Simulation summary

compound, space group, case, functional, remark, result
the gas-phase protolysis SiHCl3 + HN(CH3)2 → SiHCl2N(CH3)2 + HCl, -, -, transition-state theory with Eckart tunneling on PBE0-D3(BJ)//ωB97X-D3(BJ), the same calculation in ωB97M-V missed its lab check on rates, log10 of the bimolecular rate constant in cm³/(molecule·s) at 100 °C (high-pressure limit) -16.5; log10 of the bimolecular rate constant in cm³/(molecule·s) at 200 °C (high-pressure limit) -16.1; log10 of the bimolecular rate constant in cm³/(molecule·s) at 300 °C (high-pressure limit) -15.8; log10 of the bimolecular rate constant in cm³/(molecule·s) at 400 °C (high-pressure limit) -15.6
reactant complex of the gas-phase abstraction Co(tmeda)Cl2 + H → Co(tmeda)Cl + HCl, -, triplet; tmeda: tetramethylethylenediamine, ωB97X-D3(BJ), -, Co–Cl separation for the bond that undergoes scission in the reaction 2.19 Å; MBO(Co–Cl) for the bond broken during the reaction 0.91; H–Cl separation for the bond created by the reaction 2.45 Å; H–Cl Mayer BO (bond made in the reaction) 0.00
sinoite (Si₂ON₂), -, Clᵢ, HSE, a lower state may be missing; this method missed its lab check on levels, "no-phonon line energy for electron trapping by the defect in charge state 0 4.78 eV; relaxation energy E_rel (electron capture, initial charge 0) 1.47 eV; ⟨ħω⟩ (e⁻ capture, initial q = 0) 72 meV; lower bound on the electron–phonon coupling strength (Huang–Rhys S) for electron capture at defect charge 0 20.3; classical NMP barrier (e⁻ capture, initial charge state 0) 1.87 eV; emission maximum assuming radiative electron capture by a center of charge 0 3.31 eV"
porous organosilicate glass (SiCOH) with a CH3:Si ratio of 2:3 (Si₂₇C₁₈O₄₅H₅₄ model), -, "reaction Si-CH3 + NH3 → Si-NH2 + CH4 of one molecule with one Si-CH3 bond, a single typical 1.84 Å bond between the attacked Si (bound to 3 O, 1 C) and the leaving C (bound to 3 H, 1 Si, angles to the bond 111°, 111°, 112°)", PBE0-D3(BJ) on r2SCAN+rVV10 geometries, not checked against measurements; the glass is a bond-switching model, reactant complex energy with respect to the isolated molecule and the empty glass -0.28 eV
Mo(OH)* + H* → Mo* + H₂O* on an Si-terminated Mo₃Si(110) slab, -, -, harmonic transition-state theory on rev-vdW-DF2, "this method missed its lab check on barriers; the saddle is only one stage's, and another may be higher; DFT didn't follow the whole path", "common logarithm of the rate constant of the forward reaction in s⁻¹ per site, at 200 °C and unit coverages -6.1; common logarithm of the rate constant of the forward reaction in s⁻¹ per site, at 300 °C and unit coverages -2.8; common logarithm of the rate constant of the forward reaction in s⁻¹ per site, at 400 °C and unit coverages -0.5; log10 of the reverse rate coefficient in s⁻¹ per surface site at 300 °C, for unit coverages of the reacting species 5.8"
bare Ru(0001), -, "reaction [C4H10O3P]H* + RuCp2 → [C4H10O3P]Ru(C5H5)* + CpH (RuCp2 = bis(cyclopentadienyl)ruthenium) at a full inhibitor layer of butylphosphonic acid (bound by BuPO3H2 → PC4H10O3* + ½ H2; 5.7 per nm²), 1.57 nm² cell, gas at 10 Pa", transition-state theory on optB88-vdW//r2SCAN+rVV10, "not checked against measurements; from a constrained structure, not a true saddle; the reference layer relaxed to a lower form; with estimated vibrations", log10 of the rate constant from the adsorbed state in s⁻¹ at 250 °C -62.7
α-quartz SiO2(0001) with 9.7 geminal silanols per nm², -, "etch step (*O)2SiF2 + Cl2(g) → (*O)SiClF2 + *OCl (Cl2 breaking the Si-O back bond), 1.44 nm² cell", r2SCAN+rVV10, charges from the smooth valence density, summed Bader partial charge of the atoms supplied by the gas (transition state) -0.42 e
AlH₃/Rh(111), -, -, detailed balance with unit sticking on rev-vdW-DF2, this method missed its lab check on binding energies, lg(k_des/s⁻¹) at T = 200 °C -23.1; lg(k_des/s⁻¹) at T = 300 °C -16.4; lg(k_des/s⁻¹) at T = 400 °C -11.6
gas-phase reaction Nb(OiPr)5 + NH3 → Nb(NH2)(OiPr)4 + iPrOH, -, -, PBE0-D3(BJ), not checked against measurements; the saddle lies below the separated products; the barrier from the reactants' complex may be much higher, "Δ‡H (one step, 298 K, from separated reactants) 10.1 kJ/mol; single-step activation entropy from isolated reactants at T = 298 K, p = 1 bar -182 J/(mol K)"
cubic GaAs, "F4̄3m, #216", "As-site O in the core of the 30° As-core Shockley partial, Burgers vector 1/6⟨112⟩, line along ⟨110⟩, glide plane (111), core structure: glide set, with its core atoms paired along the line, one defect per 16.0 Å of line", HSE06 on r2SCAN geometries, not checked against measurements, "most stable charge state at the dislocation core with the Fermi level at mid-gap -1 e; equilibrium charge state q in the bulk for EF = E_VBM + Eg/2 1 e; charge transition level ε(+1/-1) in the bulk, relative to the VBM 0.96 eV"
Sc + Sb system (two neutral atoms in free space), -, "lowest-energy electronic solution found, vs. two non-interacting atoms", scalar-relativistic CCSD(T), not checked against measurements, interaction energy ΔE_int at 0.25 Å 10969.1 eV; interaction energy ΔE_int at 0.3 Å 7135.4 eV; interaction energy ΔE_int at 0.35 Å 4811.4 eV; interaction energy ΔE_int at 0.4 Å 3378.3 eV; interaction energy ΔE_int at 0.45 Å 2454.5 eV; interaction energy ΔE_int at 0.5 Å 1836.3 eV
O vacancy in the vicinity of the a-InGa₃Zn₂O₈/a-Al₂O₃ interface, -, "1.2 Å into the amorphous Al2O3 from interface 1, total charge 0, reaction: the O vacancy + H2 → 2 H on its cations", r²SCAN, one path at one site in one model; not checked against measurements, "Ea,fwd 0.54 eV"
amorphous HfO₂ with 6.7 OH per 100 Å² of surface, -, "reaction O-H* + Hf(NMe2)4 → O-Hf(NMe2)3* + HNMe2 (Hf(NMe2)4 = tetrakis(dimethylamido)hafnium), 1.19 nm² surface unit cell", r2SCAN+rVV10, one patch of a glass that a learned potential made, H–N separation at the saddle point for the bond that forms 1.50 Å; Hf–O separation at the saddle point for the bond that forms 2.56 Å; dTS(O–H) of the bond cleaved in the reaction 1.10 Å; dTS(Hf–N) of the bond cleaved in the reaction 2.18 Å; TS imaginary frequency (lower bound) 164 cm⁻¹
scission of surface-bound Ti(HBr)(NH₂)Br into surface-bound Ti(NH₂)Br and HBr on the N/Ti termination of TiN(100), -, -, harmonic transition-state theory on optB88-vdW//rev-vdW-DF2, the same calculation in rev-vdW-DF2 missed its lab check on barriers; freeing the products takes more than this barrier; a reactant or product has no intact minimum, decadic logarithm of the forward rate coefficient in s⁻¹ at 200 °C 11.6; decadic logarithm of the forward rate coefficient in s⁻¹ at 300 °C 11.8; decadic logarithm of the forward rate coefficient in s⁻¹ at 400 °C 12.0
gaseous HfCl3(NC4H8), -, name: trichloro(pyrrolidino)hafnium, ωB97M-V//ωB97X-D3(BJ), not checked against measurements, vertical ionisation energy (VIE) 8.98 eV; adiabatic IP 8.23 eV; AEA 0.59 eV; anion vertical electron detachment energy (VEDE) 1.65 eV
amorphous Al₂O₃ with 7.2 OH per 100 Å² of surface, -, "reaction Mo(C6H6)2 → Mo(C6H6)* + C6H6 at a full inhibitor layer of (dimethylamino)trimethylsilane (bound by SiMe3(NMe2) + H* → SiC3H9* + C2H7N; 2.7 per nm²), less one molecule per cell,, 1.11 nm² periodic slab, gas held at 10 Pa", transition-state theory on rev-vdW-DF2//r2SCAN+rVV10, "not checked against measurements; from a constrained structure, not a true saddle; one patch of a glass that a learned potential made; the slab has a lower form; the true top may be higher; with estimated vibrations", Arrhenius Ea of the reaction from the adsorbed state at 250 °C 1.44 eV; log10 of the rate constant from the adsorbed state in s⁻¹ at 250 °C -0.4
the gas-phase reaction Si(tBu)(NMe2)3 → Si(NMe2)3 + tBu, -, -, ωB97M(2)//PBE0-D3(BJ), -, BDE at 298 K 340.5 kJ/mol
bare W(110), -, "reaction [C4H7O]* + Mo(NtBu)2(NMe2)2 → NMe2* + [C4H7O]Mo(NtBu)2(NMe2)* (Mo(NtBu)2(NMe2)2 = bis(tert-butylimido)bis(dimethylamido)molybdenum) at a full inhibitor layer of butanal (bound by butanal → C4H7O* + ½ H2; 4.0 per nm²), less one molecule per cell,, 1.48 nm² cell", r2SCAN+rVV10, an unconfirmed saddle; its electronic state is in doubt, "dTS(Mo–O), reacting atoms 3.81 Å; dTS(Mo–N), reacting atoms 3.20 Å; dTS(N–W), reacting atoms 2.23 Å; dTS(O–W), reacting atoms 2.15 Å"
H₃PO₄-mediated Si–Ge bond hydrolysis in Si(GeH₃)(OH)₂–GeH₃ (SiGe cluster model) in water, -, "3 added explicit waters, c(etchant) = 1 mol/L, along the associative path", LC-ωPBE-D3(BJ)/SMD//B3LYP-D4, this method missed its lab check; ωB97M-V's barriers for Ge and SiGe are far above those from measured etch rates, ΔG‡ at 25 °C (maximum rise in G from the reactants or any prior minimum) 97.6 kJ/mol; common logarithm of the transition-state theory (TST) rate per bond per second in 1 molar etchant at 25 °C -4.3
amorphous 2:3:1 indium-gallium-zinc oxide, -, "24 In atoms, undefected host, quenched structure no. 1", HSE06 on r2SCAN geometries, "such values missed their lab check, which had only other elements; a learned potential made the glass", mean absolute ¹¹⁵In quadrupolar coupling constant C_Q over all sites 212 MHz; mean indium-115 quadrupolar coupling magnitude C_Q for the 11 atoms with 5 oxygen nearest neighbours 208 MHz; mean indium-115 quadrupolar coupling magnitude C_Q for the 12 atoms with 6 oxygen nearest neighbours 216 MHz
wurtzite InN, "P6₃mc, #186", "P_In, charge state +2, free-carrier scattering neglected, directionally averaged", r2SCAN + T-matrix and Boltzmann transport, this method missed its lab check on dopants that give free carriers; the defect's scattering is probably a little low, defect concentration nd that lowers κL by 10% at room temperature 4.4e+18 per cm³; defect concentration nd that lowers κL by 50% at room temperature 8.2e+19 per cm³
Si-site-doped SiGe (F-43m) with 7.3×10²⁰ Al atoms per cm³ (3.12% of that sublattice), -, "neutral dopants arranged periodically in an ordered alloy, fixed undoped r2SCAN cell, without spin-orbit interaction", r²SCAN, not checked against measurements, "energy shift of the top of the valence band on doping, with the cores of the host atoms lined up 0.098 eV; spectral weight retained by the valence band edge 97 %; Al-projected weight of the valence-band edge 1.9 %; CBM shift upon doping, with host-core alignment 0.051 eV; unfolded weight at the conduction band edge Ec 99 %; Al contribution to the conduction band minimum 0.7 %"
cyclo[CH(O)CHCHCHCHCH] adsorbed on Ir(111), -, -, optB88-vdW//rev-vdW-DF2, the same calculation in rev-vdW-DF2 missed its lab check, "formation energy relative to H₂O(g), CH₄(g) and H₂(g) 5.11 eV"
homogeneous gas-phase protolytic reaction between SiH₃N(CH₃)₂ and HI producing SiH₃I and HN(CH₃)₂, -, -, ωB97M-V//ωB97X-D3(BJ), -, 298 K reaction enthalpy -25.9 kJ/mol; Gibbs free energy change for the reaction at 100 °C and 1 bar -29.2 kJ/mol; Gibbs free energy change for the reaction at 200 °C and 1 bar -30.1 kJ/mol; Gibbs free energy change for the reaction at 300 °C and 1 bar -30.8 kJ/mol; Gibbs free energy change for the reaction at 400 °C and 1 bar -31.4 kJ/mol
gas-phase reaction BMe2(CF3) → BMe2 + CF3, -, -, CCSD(T)//PBE0-D3(BJ), not checked against measurements, BDE at 298 K 442.1 kJ/mol
"dissociative (e,2e) ionization of gas-phase Pd(CO)₃ to CO⁺ and neutral Pd(CO)₂", -, -, ωB97M-V//ωB97X-D3(BJ), not checked against measurements, thermochemical onset at 0 K 14.85 eV
wurtzite GaN, P63mc, "Al on Ga's site next to interstitial H, in its lowest form at each charge", HSE, not checked against measurements, "change in defect formation energy at -1.5% volumetric strain under hydrostatic deformation, charge state +1, Fermi level at the VBM 92 meV; change in defect formation energy at +1.5% volumetric strain under hydrostatic deformation, charge state +1, Fermi level at the VBM -90 meV; change in defect formation energy at -2% biaxial strain in the (001) plane for charge state +1, with the Fermi level at the VBM 174 meV; change in defect formation energy at +2% biaxial strain in the (001) plane for charge state +1, with the Fermi level at the VBM -27 meV; strain-induced shift in formation energy for the lowest-energy defect orientation, uniaxial stress along [100], -1% strain, q = +1, EF = E_VBM 64 meV; strain-induced shift in formation energy for the lowest-energy defect orientation, uniaxial stress along [100], +1% strain, q = +1, EF = E_VBM 7 meV"
wurtzite GaN with Mg on 2.08% of the cation sites and O on 2.08% of the anion sites, -, "stress-free, one quasi-random Ga47MgN47O cell, single domain", r²SCAN, not checked against measurements, elastic modulus C11 355 GPa; elastic modulus C12 131 GPa; elastic modulus C13 95 GPa; elastic modulus C33 390 GPa; elastic modulus C44 96 GPa
MoO₂Cl₂(ads) → MoO₂Cl(ads) + Cl(ads) on Mo(110) at an O precoverage of 10.7 nm⁻², -, 1.12 nm² surface supercell, harmonic transition-state theory on rev-vdW-DF2, "this method missed its lab check on clean surfaces' barriers; the layer rearranges into a higher form than its reference, and a lower one may exist; an adsorbed state may be short-lived; it may split as it lands; the layer has a lower arrangement that the search missed; the barrier may be far too high, as the path may not begin at the reactant's lowest pose; no saddle was found on the path; may be too fast, as any rise to the separated fragments isn't counted", decadic logarithm of the forward rate coefficient in s⁻¹ at 200 °C 3.8; decadic logarithm of the forward rate coefficient in s⁻¹ at 300 °C 5.4; decadic logarithm of the forward rate coefficient in s⁻¹ at 400 °C 6.5
amorphous Ga-Zn oxide (Ga:Zn = 5:1), -, "O atom (bonded to 1 Ga and 2 Zn; 2.69 Å from the defect) at an O vacancy holding one H (charge -1; as H on metal; the missing O was bonded to 3 Ga; nearest metals Ga at 1.5 Å, Ga at 1.7 Å, Ga at 2.1 Å, Ga at 3.2 Å and Ga at 3.4 Å)", r²SCAN, "such values missed their lab check; a learned potential made the glass; metals trap two of the electrons, and in HSE06 such forms are almost never as stable as charge +1", ¹⁷O quadrupole coupling C_Q (eQV_zz/h) 4.73 MHz; EFG asymmetry parameter η 0.67
amorphous SiC:H with a hydrogen content of 42 at.% (simulation cell Si₄₀C₄₄H₆₀), -, "reaction Si-CH3 + H2 → Si-H + CH4 of one molecule with one Si-CH3 bond, at one 1.89 Å bond picked for a low transition state, with the attacked Si bonded to 3 C and 1 Si, and the leaving C to 3 H and 1 Si at angles of 107°, 107° and 119° to the bond", rev-vdW-DF2 on r2SCAN+rVV10 geometries, not checked against measurements; the glass is a bond-switching model, reactant complex energy with respect to the isolated molecule and the empty glass 0.36 eV
"bare Ru(0001) versus 4H-SiC(0001), with one OH on each top Si atom", -, "initial uptake of bis(ethylcyclopentadienyl)ruthenium after the inhibitor (dimethylamino)trimethylsilane (100 Pa; a full layer wherever it stays), at 10 Pa precursor", transition-state theory on r2SCAN+rVV10 (no better than guessing on published processes), "this method missed its lab check on sticking probabilities; first steps on ideal surfaces, not a film's selectivity; this approach missed its lab check on selectivity; uptake on Ru(0001) is rough; uptake on hydroxylated SiC may be too high", decimal log of the ratio of uptake rates on Ru(0001) and on OH-terminated SiC at 150 °C 25.9; decimal log of the ratio of uptake rates on Ru(0001) and on OH-terminated SiC at 250 °C 20.9; decimal log of the ratio of uptake rates on Ru(0001) and on OH-terminated SiC at 350 °C 17.5